crystal  symmetry  system  functional  remark  surface energy γ [J/m²]
cubic Ca$_{6}$NbO$_{8}$  Fm$\bar{3}$m  (1 1 1) surface  DFT-r2SCAN  -  0.87
MgAl10O16  R3m  (0001) surface  r2SCAN+rVV10  -  1.47
monoclinic ZrTiC  C2/m  (1 0 0) surface  DFT-r2SCAN  -  1.73
Ca3YNi8  R3m  (10-14) surface  DFT-r2SCAN  -  1.34
tetragonal CaB$_{2}$C$_{2}$  I4/mcm  (0 0 1) surface  r2SCAN+rVV10  may be polar  2.05
rhombohedral Ba$_{2}$CaB$_{6}$O$_{12}$  R$\bar{3}$  (0001) surface  DFT-r2SCAN  -  0.48
monoclinic KBPO$_{4}$F  Cc  (0 0 1) surface  DFT-r2SCAN  may be polar  1.41
tetragonal CaNiIn$_{5}$  P4/mmm  (0 0 1) surface, no spin  DFT-r2SCAN  -  0.63